DFT-HSE06 run on 4H-SiC (P6_3mc, hexagonal), Cr_Si, 4H polytype, charge -1, spin 3/2, on the quasi-cubic site of Si, about Cs symmetry, nucleus: C with 3 Si at 1.82 to 1.85 Å and 1 Cr at 2.03 Å, 2.03 Å from the atom with the most spin finished: ¹³C isotropic hyperfine parameter a_iso = -10.1 MHz, dipolar ¹³C hyperfine coupling constant T (A∥ = a_iso + 2T) = 1.42 MHz, Voronoi spin population of the atom = 0.006 electrons, Ns↑ − Ns↓ in the atom's PAW sphere = -0.005 electrons, atomic p spin population ρp (PAW sphere) = -0.020 electrons